First-principles data

C40 CrSi2 (space group P6222, hexagonal) by r²SCAN, under hydrostatic pressure => B (hydrostatic compression) 216 GPa